First-principles data

| compound | space group | system | functional | substitution energy [eV] |
|---|---|---|---|---|
| RhPd₂Cu₉ | No. 123 | Zn-on-Pd substitution (Zn_Pd), site fraction 1/8 | DFT (PBEsol) | -0.18 |